At the r2SCAN level, an O atom (bonded to 3 Ga; 3.14 Å from the defect) at an O vacancy (charge +2; the missing O was bonded to 3 Ga and 1 Zn; nearest metals Ga at 2.1 Å, Zn at 2.3 Å, Ga at 2.4 Å, Ga at 2.4 Å and Ga at 3.1 Å) in amorphous InGaZnO$_4$ with a low mass density of 5.53 g cm⁻³ (remark: such values missed their lab check; a learned potential made the glass) shows a ¹⁷O quadrupolar coupling constant C_Q of 5.58 MHz and an electric field gradient asymmetry parameter of 0.12.